Relaxed structures from a DFT study of atomic H adsorbed on Si-terminated Mo3Si(110) precovered with 8.9 F per nm²

They can include metastable forms and reference structures, such as a clean host or a free molecule. Learned potentials proposed many of the starting structures, and made any amorphous part.

A slab (F12HMo48Si24), relaxed in rev-vdW-DF2 with the first 32 atoms held:
85
Lattice="11.9807 0 0 -3.9936 11.2955 0 0 0 22.5" pbc="T T F"
Si 5.99 0 6
Si 9.984 1.412 6
Si 1.997 2.824 6
Si 5.99 4.236 6
Si -1.997 5.648 6
Si 1.997 7.06 6
Si 5.99 8.472 6
Si -1.997 9.884 6
Mo 0.499 0.706 6.865
Mo 3.494 0.706 6.865
Mo -0.499 3.53 6.865
Mo 8.486 3.53 6.865
Mo 4.493 6.354 6.865
Mo 7.488 6.354 6.865
Mo 0.499 9.178 6.865
Mo 3.494 9.178 6.865
Mo 7.987 0.706 7.729
Mo 5.99 2.118 7.729
Mo 3.994 3.53 7.729
Mo 1.997 4.942 7.729
Mo 0 6.354 7.729
Mo -1.997 7.766 7.729
Mo 7.987 9.178 7.729
Mo 5.99 10.589 7.729
Mo 1.498 2.118 8.594
Mo 10.483 2.118 8.594
Mo 6.489 4.942 8.594
Mo 9.485 4.942 8.594
Mo 2.496 7.766 8.594
Mo 5.491 7.766 8.594
Mo -1.498 10.589 8.594
Mo 1.498 10.589 8.594
Si 0.004 0.009 9.418
Si 4.005 1.435 9.426
Si 0.01 4.257 9.413
Si 8.003 7.051 9.437
Si 3.992 9.89 9.415
Si 7.994 2.848 9.453
Si 3.985 5.662 9.459
Si 0.029 8.456 9.451
Mo 9.434 0.667 10.318
Mo 6.543 0.78 10.304
Mo 2.526 3.605 10.333
Mo -1.443 6.404 10.327
Mo -2.524 9.114 10.308
Mo 6.546 9.268 10.306
Mo 5.466 3.506 10.416
Mo 1.478 6.273 10.472
Mo 2 0.694 11.094
Mo 0.014 2.127 11.107
Mo 9.993 3.549 11.143
Mo 6.011 6.444 11.098
Mo 4.068 7.829 11.106
Mo 2.034 9.225 11.108
Mo 0.003 10.598 11.124
Mo 7.956 4.955 11.172
Mo 4.396 1.997 12.021
Mo 7.593 2.11 12.048
Mo 3.621 4.928 12.022
Mo 8.456 7.775 12.043
Mo -0.543 7.884 12.022
Mo 4.474 10.573 12.043
Mo 7.546 10.649 12.001
Mo 0.346 4.709 12.142
Si 10.114 1.458 12.8
Si 1.97 2.676 12.786
Si 9.905 5.682 12.807
Si 2.02 7.222 12.764
Si 6.017 8.544 12.828
Si -2.018 9.887 12.84
Si 1.929 11.25 12.781
H 8.206 0.75 13.241
Si 6.733 4.63 13.369
F 5.07 4.257 13.651
F 2.969 6.311 13.811
F 0.905 7.707 13.916
F 0.557 4.947 14.017
F 7.223 3.167 14.051
F 10.277 1.681 14.393
F 1.959 2.449 14.387
F 9.748 5.452 14.401
F 5.741 8.283 14.405
F -1.837 10.304 14.396
F 1.904 11.045 14.391
F 6.92 5.617 14.608

A slab (F12HMo48Si24), relaxed in rev-vdW-DF2 with the first 32 atoms held:
85
Lattice="11.9807 0 0 -3.9936 11.2955 0 0 0 22.5" pbc="T T F"
Si 5.99 0 6
Si 9.984 1.412 6
Si 1.997 2.824 6
Si 5.99 4.236 6
Si -1.997 5.648 6
Si 1.997 7.06 6
Si 5.99 8.472 6
Si -1.997 9.884 6
Mo 0.499 0.706 6.865
Mo 3.494 0.706 6.865
Mo -0.499 3.53 6.865
Mo 8.486 3.53 6.865
Mo 4.493 6.354 6.865
Mo 7.488 6.354 6.865
Mo 0.499 9.178 6.865
Mo 3.494 9.178 6.865
Mo 7.987 0.706 7.729
Mo 5.99 2.118 7.729
Mo 3.994 3.53 7.729
Mo 1.997 4.942 7.729
Mo 0 6.354 7.729
Mo -1.997 7.766 7.729
Mo 7.987 9.178 7.729
Mo 5.99 10.589 7.729
Mo 1.498 2.118 8.594
Mo 10.483 2.118 8.594
Mo 6.489 4.942 8.594
Mo 9.485 4.942 8.594
Mo 2.496 7.766 8.594
Mo 5.491 7.766 8.594
Mo -1.498 10.589 8.594
Mo 1.498 10.589 8.594
Si -0.002 0.007 9.41
Si 3.982 1.438 9.424
Si 0.028 4.233 9.421
Si 3.967 5.651 9.436
Si 8.004 7.051 9.432
Si 0.018 8.453 9.447
Si 3.993 9.893 9.415
Si 7.984 2.845 9.455
Mo 9.429 0.671 10.309
Mo 6.529 0.78 10.311
Mo -1.442 6.393 10.319
Mo -2.529 9.102 10.308
Mo 6.547 9.269 10.293
Mo 5.476 3.507 10.411
Mo 2.565 3.635 10.448
Mo 1.461 6.271 10.465
Mo 1.975 0.642 11.088
Mo -0.026 2.106 11.119
Mo 9.972 3.538 11.139
Mo 6.01 6.429 11.073
Mo 4.047 7.814 11.084
Mo 2.018 9.201 11.1
Mo 0.007 10.573 11.129
Mo 7.968 4.971 11.161
Mo 4.457 1.913 11.971
Mo 3.768 5.139 12.046
Mo 8.449 7.762 12.041
Mo -0.56 7.854 12.035
Mo 4.47 10.56 12.007
Mo 7.526 10.639 12.002
Mo 7.537 2.149 12.054
Mo 0.314 4.703 12.137
Si 1.945 2.587 12.695
Si 9.964 1.395 12.82
Si 9.928 5.688 12.817
Si 2.015 7.211 12.761
Si 6.013 8.545 12.803
Si -2.03 9.874 12.844
Si 2.043 11.175 12.815
H 5.915 1.842 13.111
Si 6.806 4.773 13.421
F 5.135 4.557 13.733
F 2.961 6.301 13.834
F 0.902 7.679 13.923
F 0.65 4.859 13.995
F 7.319 3.38 14.163
F 2.307 2.595 14.271
F 10.269 1.677 14.386
F 9.791 5.408 14.405
F 5.65 8.29 14.363
F -1.84 10.288 14.4
F 1.818 10.966 14.404
F 7.071 5.858 14.566

A slab (F12HMo48Si24), relaxed in rev-vdW-DF2 with the first 32 atoms held:
85
Lattice="11.9807 0 0 -3.9936 11.2955 0 0 0 22.5" pbc="T T F"
Si 5.99 0 6
Si 9.984 1.412 6
Si 1.997 2.824 6
Si 5.99 4.236 6
Si -1.997 5.648 6
Si 1.997 7.06 6
Si 5.99 8.472 6
Si -1.997 9.884 6
Mo 0.499 0.706 6.865
Mo 3.494 0.706 6.865
Mo -0.499 3.53 6.865
Mo 8.486 3.53 6.865
Mo 4.493 6.354 6.865
Mo 7.488 6.354 6.865
Mo 0.499 9.178 6.865
Mo 3.494 9.178 6.865
Mo 7.987 0.706 7.729
Mo 5.99 2.118 7.729
Mo 3.994 3.53 7.729
Mo 1.997 4.942 7.729
Mo 0 6.354 7.729
Mo -1.997 7.766 7.729
Mo 7.987 9.178 7.729
Mo 5.99 10.589 7.729
Mo 1.498 2.118 8.594
Mo 10.483 2.118 8.594
Mo 6.489 4.942 8.594
Mo 9.485 4.942 8.594
Mo 2.496 7.766 8.594
Mo 5.491 7.766 8.594
Mo -1.498 10.589 8.594
Mo 1.498 10.589 8.594
Si 0.006 0.01 9.417
Si 4.004 1.435 9.429
Si 7.99 2.846 9.445
Si 0.009 4.252 9.417
Si 8.008 7.057 9.434
Si 3.99 9.883 9.423
Si 3.984 5.663 9.458
Si 0.033 8.464 9.46
Mo 9.437 0.668 10.303
Mo 6.542 0.778 10.294
Mo 2.525 3.601 10.331
Mo -1.443 6.408 10.323
Mo -2.522 9.123 10.311
Mo 6.549 9.265 10.304
Mo 5.466 3.51 10.399
Mo 1.474 6.265 10.466
Mo 1.999 0.704 11.101
Mo -0.006 2.117 11.117
Mo 9.993 3.539 11.141
Mo 6.027 6.435 11.1
Mo 4.079 7.805 11.115
Mo 2.02 9.234 11.137
Mo 0.014 10.626 11.142
Mo 7.967 4.957 11.164
Mo 4.414 2.042 12.027
Mo 7.595 2.125 12.012
Mo 3.635 4.912 12.016
Mo 8.467 7.771 12.044
Mo -0.565 7.896 12.024
Mo 4.492 10.587 12.033
Mo 7.535 10.655 12
Mo 0.333 4.69 12.15
H 3.353 8.992 12.505
Si 1.923 7.1 12.749
Si 6.006 0.07 12.814
Si 9.994 1.397 12.834
Si 1.952 2.678 12.79
Si 9.91 5.68 12.81
Si 6.084 8.552 12.831
Si -2.021 9.908 12.844
Si 6.719 4.561 13.34
F 5.059 4.079 13.609
F 2.99 6.343 13.794
F 0.918 7.707 13.93
F 0.563 4.958 14.028
F 7.276 3.146 14.059
F 10.302 1.691 14.396
F 1.992 2.462 14.392
F 9.714 5.456 14.401
F 5.673 8.298 14.38
F -1.85 10.302 14.407
F 1.899 11.002 14.393
F 6.8 5.577 14.568
